Calculations on the (110) facet of tetragonal FeAlO<sub>4</sub> in No. 109 (film thickness 8.7 Å) with PBEsol+DMFT (remark: not the ground state) yield a largest lasting moment of a d shell in the paramagnet of 2.872 μB and a largest instantaneous moment of a d shell of 3.130 μB.
Calculations on the Ag<sub>Nb</sub> defect in Cu3Au-type NbIr<sub>3</sub> (with 25% silver) with PBEsol+DMFT yield a largest lasting moment of a d shell in the paramagnet of 0.067 μB and a largest instantaneous moment of a d shell of 1.694 μB.
Calculations on a neutral vanadium-on-silicon antisite defect (6-fold site) in hexagonal TaVSi in No. 189 (27 atoms/cell) with PBEsol+DMFT yield a largest lasting moment of a d shell in the paramagnet of 0.469 μB and a largest instantaneous moment of a d shell of 1.895 μB.
Calculations on hexagonal SrNi<sub>2</sub>Mg<sub>3</sub> in No. 191 with PBEsol+DMFT yield a largest lasting moment of a d shell in the paramagnet of 0.047 μB, a largest instantaneous moment of a d shell of 0.840 μB and a mass enhancement of the quasiparticles of 1.126.
With PBEsol+DMFT, we obtain for a neutral V(Mn) center (4-fold site) in Mn₇YO₁₂ in Im3̄, #204 (40-site supercell) (remark: not the ground state) a largest lasting moment of a d shell in the paramagnet of 3.999 μB and a largest instantaneous moment of a d shell of 4.076 μB.
Calculations on ZrRuFeSn in F-43m with PBEsol+DMFT yield a largest lasting moment of a d shell in the paramagnet of 0.175 μB, a largest instantaneous moment of a d shell of 1.719 μB and a mass enhancement of the quasiparticles of 1.461.
With PBEsol+DMFT, we obtain for Mn3Co in Fm-3m a largest lasting moment of a d shell in the paramagnet of 2.338 μB and a largest instantaneous moment of a d shell of 2.892 μB.
With PBEsol+DMFT, we obtain for cubic CaPd<sub>3</sub>V<sub>4</sub>O<sub>12</sub> in No. 204 a largest lasting moment of a d shell in the paramagnet of 0.542 μB and a largest instantaneous moment of a d shell of 1.538 μB.
Calculations on the (10-10) facet of hexagonal FeGa<sub>2</sub>Al<sub>6</sub> in No. 189 (film thickness 18.2 Å) with PBEsol+DMFT yield a largest lasting moment of a d shell in the paramagnet of 0.460 μB, a largest instantaneous moment of a d shell of 1.655 μB and a mass enhancement of the quasiparticles of 1.491.
Calculations on the (110) surface of Hf3MnIr2 in P4/mmm (6.9 Å film) with PBEsol+DMFT yield a largest lasting moment of a d shell in the paramagnet of 3.291 μB and a largest instantaneous moment of a d shell of 3.486 μB.
With PBEsol+DMFT, we obtain for the Sn<sub>In</sub> defect in cubic Ni<sub>6</sub>In<sub>2</sub>N in No. 225 (1/8 substitution) a largest lasting moment of a d shell in the paramagnet of 0.071 μB and a largest instantaneous moment of a d shell of 1.024 μB.
With PBEsol+DMFT, we obtain for Zr2VFe3 in P63/mmc a largest lasting moment of a d shell in the paramagnet of 0.495 μB and a largest instantaneous moment of a d shell of 1.875 μB.